DFT results

| formula | space group | system | theory | remark | result |
|---|---|---|---|---|---|
| cubic yttrium sesquioxide | - | Y-site Ca neighboring O-site F, lowest-energy configuration for each charge state | DD-r²SCAN | the supercell may bias an open shell's anisotropy; not checked against measurements | lowest principal elastic dipole moment at charge -1 and E_F = E_v (positive sign: defect expands the lattice) 3.4 eV; middle principal elastic dipole moment at charge -1, Fermi level at VBM (sign convention: positive expands the crystal) 5.2 eV; highest principal component of the elastic dipole tensor, P_max (charge state -1, Fermi level at the valence band maximum, positive for expansion of the host) 5.8 eV |
| polar orthorhombic (Pca21) HfO2 with Ca on 3.12% of the cation sites, compensating vacancies on 1.56% of the O sites and uncompensated vacancies on 1.56% of the O sites | - | stress-free, one quasi-random Hf31CaO62 cell, single domain, axis 1 the long one and 3 along the polarization as counted from fluorite | r²SCAN | not checked against measurements | elastic constant C44 90 GPa; elastic constant C55 84 GPa; elastic constant C66 121 GPa |
| AlAs (aluminium arsenide) | F-43m | recoil event initiated on the aluminum sublattice, primary knock-on atom with 4 bonds to As, initial kinetic energy 9.95 eV, directed along [0.34 0.92 -1], 49° from head-on with a bonded neighbor, aimed 1.0 Å wide of the Al atom 3.9 Å ahead, one 144-atom simulation at 0 K | r²SCAN molecular dynamics | - | excess potential energy over the defect-free crystal at t = 3.99 fs 0.47 eV; excess potential energy over the defect-free crystal at t = 5.35 fs 0.80 eV; excess potential energy over the defect-free crystal at t = 8.16 fs 1.60 eV; excess potential energy over the defect-free crystal at t = 11.12 fs 2.41 eV; excess potential energy over the defect-free crystal at t = 15.85 fs 3.13 eV; excess potential energy over the defect-free crystal at t = 24.27 fs 3.51 eV |
| tetragonal germanium(IV) oxide | - | Ge-site Tc, charge 0, spin 3/2, about D2h symmetry, nucleus: O with 2 Ge at 1.86 to 1.89 Å and 1 Tc at 1.97 Å, 1.97 Å from the atom with the most spin, mean of 4 alike | HSE | - | principal component of A(¹⁷O) with the smallest absolute value 2.13 MHz; ¹⁷O principal hyperfine coupling constant (middle by magnitude) 5.05 MHz; ¹⁷O A-tensor eigenvalue of largest magnitude -7.08 MHz; core correction A_1c to the ¹⁷O Fermi-contact hyperfine coupling 2.68 MHz |
| surface reaction Si3H8* → SiH3SiH2SiH2* + H* on silicon-terminated tetragonal MoSi2(112) precovered with 2.4 (CH3)3CN/nm² | - | surface cell area 1.65 nm² | harmonic transition-state theory on optB88-vdW//rev-vdW-DF2 | the same calculation in rev-vdW-DF2 missed its lab check on clean surfaces' barriers | base-10 logarithm of the forward reaction rate constant in s⁻¹ at 200 °C 1.5; base-10 logarithm of the forward reaction rate constant in s⁻¹ at 300 °C 3.2; base-10 logarithm of the forward reaction rate constant in s⁻¹ at 400 °C 4.4; 300 °C reverse rate constant per site at unit coverages, log10(k/s⁻¹) -1.9; log10(reaction probability per collision from the gas) at 300 °C, site blocking by the layer ignored -8.8 |
| transition state of the gas-phase ligand exchange Ti(N(CH3)2)4 + SiH(CH3)3 → TiH(N(CH3)2)3 + Si(CH3)3(N(CH3)2) | - | reaction path with 2S+1 = 1 | ωB97X-D3(BJ) | - | Si···N separation in the nascent bond 2.14 Å; Mayer bond order of the forming Si-N bond 0.41 |
| reaction Ti(N(CH3)2)2Cl2* → Ti(N(CH3)2)Cl2* + N(CH3)2* on Al-terminated Al3Ti(110) precovered with 8.6 Cl per nm² | - | surface cell area 1.4 nm² | optB88-vdW//rev-vdW-DF2 | the same calculation in rev-vdW-DF2 missed its lab check on clean surfaces' barriers; the surface itself rearranges; the program warned about an electronic state; may include a further rebuilding of the surface; the layer is metastable; only an estimate, as no saddle converged | forward activation barrier from the adsorbed reactant 3.48 eV; E_TS − E(gas-phase reactant) 2.59 eV |
| SiO2 on Si0.5Ge0.5(001) strained to Si | - | Si atom (bonded to 3 O at 1.63 to 1.65 Å and 1 Si at 2.41 Å; 1.5 Å from the defect's centre; 1.3 Å into the amorphous SiO2 from the interface) at an O vacancy (charge 0; 2.7 Å into the amorphous SiO2 from the interface) in a stack | PBEsol ΔSCF on HSE06 geometries | atoms' shifts narrowly missed their lab check; one small model of the interface; the alloy is an ordered stand-in; the frozen core made Si's shifts 12% too large in test molecules; includes this model's interface dipole | Si 2p XPS peak shift towards higher binding energy from the mean peak position inside defect-free Si0.5Ge0.5 2.85 eV; initial-state term of the Si 2p XPS chemical shift, measured from the mean peak position within the Si0.5Ge0.5 layer of the defect-free model 1.37 eV; final-state contribution to the Si 2p binding-energy shift relative to the mean line inside defect-free Si0.5Ge0.5 1.48 eV |
| molybdenite (moly disulfide) | P63/mmc | S-site O neighboring a vacant Mo site, 2H, lattice fixed at experiment, q = -2, C1 | HSE | the structure may be metastable in r2SCAN | d_min(O–Mo) at the defect 1.887 Å |
| clean Ta(110) single-crystal surface | - | ordered monolayer of the phosphonic acid C6H7O3P (R-PO(OH)2 → RPO3* + H2, R = phenyl) | optB88-vdW on rev-vdW-DF2 geometries | not checked against measurements; a small difference, which magnifies errors | incremental reaction energy per added molecule (3.72 → 4.35 nm⁻², negative if exothermic) -4.1 eV; incremental reaction energy per added molecule (4.35 → 5.21 nm⁻², negative if exothermic) -2.2 eV |
| Cu at the W Σ3 (111) symmetric tilt GB with [1-10] tilt axis (bcc) | - | 1 solute atom per 0.70 nm² | GGA-PBEsol | the same calculation in r2SCAN missed its lab check | minimum segregation energy over all sites, relative to a substitutional site in bulk W (negative if bound) -1.30 eV |
| single Ti adatom on α-cristobalite SiO2(101) with 2.4 OSiMe3 and 2.4 OH per nm² | - | not reacted with the substrate | r²SCAN+rVV10 | this method missed its lab check; may include a change of the surface itself; an atom lies within the surface | single-atom adsorption strength relative to the gas-phase atom (higher = more strongly bound) 0.78 eV |
| S-doped GaSb (F-43m, 6.25% of Sb sites substituted, 1.1×10²¹ cm⁻³) | - | non-SOC calculation, ordered array of charge-neutral dopants, undoped r2SCAN+rVV10 cell parameters | TASK on r²SCAN geometries | not checked against measurements; the band is ill-defined at some k-points | Bloch spectral weight of the unfolded band at the Fermi level E_F 52 %; S contribution to the band at the Fermi level 7.1 %; contribution of the replaced host atom to the band at the Fermi surface before doping 3.2 % |
| gaseous Mo(CH3O)3Cl2 | - | - | ωB97M-V//ωB97X-D3(BJ) | - | ground-state spin degeneracy 2S+1 2 |
| ordinary bond between two As atoms in the near-interface region of Al2O3 on (001)-oriented, As-terminated In0.5Ga0.5As | - | 1.2 Å into the In0.5Ga0.5As from interface 1, the upper As-terminated (001) face of In0.5Ga0.5As against Al2O3, total charge 0, reaction: among the atoms of As-As + NH3, a step that breaks As-Al, O-Al and N-H and forms As-H | RPBE | one path at one site in one model; the reactants have a lower arrangement; not checked against measurements | initial-state energy relative to the isolated neutral site and gas-phase NH3 0.68 eV |
| zinc-blende ZnSe | - | Zn-site Al neighboring a vacant Zn site, q = -1, point group Cs | HSE06 at r²SCAN's lattice | - | average Al–Se bond length (4 bonds of the defect Al, 64-site supercell, single k-point) 2.406 Å |